the reaction Ru(MeCp)2(g) + 12 NH3(g) → Ru(s) + 12 HCN(g) + 19 H2(g) | rev-vdW-DF2 (remark: this method missed its lab check, putting depositions too far uphill) | electronic energy change of the reaction, ΔE: 25.65 eV | Gibbs free energy change at 200 °C for gaseous reactants and products each at 1 bar: 9.65 eV | Gibbs free energy change at 300 °C for gaseous reactants and products each at 1 bar: 7.23 eV | Gibbs free energy change at 400 °C for gaseous reactants and products each at 1 bar: 4.76 eV
the reaction 3 AlH3(N(CH3)3)(g) + 2 MoOF4(g) → Mo(s) + MoO2F2(g) + 3 AlHF2(g) + 3 N(CH3)3(g) + 3 H2(g) | r2SCAN+rVV10//rev-vdW-DF2 (remark: this method missed its lab check, putting depositions too far uphill) | electronic energy change of the reaction, ΔE: -4.15 eV | Gibbs free energy change at 200 °C for gaseous reactants and products each at 1 bar: -7.79 eV | Gibbs free energy change at 300 °C for gaseous reactants and products each at 1 bar: -8.48 eV | Gibbs free energy change at 400 °C for gaseous reactants and products each at 1 bar: -9.18 eV
reaction RhCp(CO)2(g) + 1/2 H2(g) → Rh(s) + CpH(g) + 2 CO(g) | rev-vdW-DF2 (remark: this method missed its lab check, putting depositions too far uphill) | electronic energy change of the reaction, ΔE: 1.35 eV | Gibbs free energy change at 200 °C for gaseous reactants and products each at 1 bar: 0.25 eV | Gibbs free energy change at 300 °C for gaseous reactants and products each at 1 bar: 0.03 eV | Gibbs free energy change at 400 °C for gaseous reactants and products each at 1 bar: -0.18 eV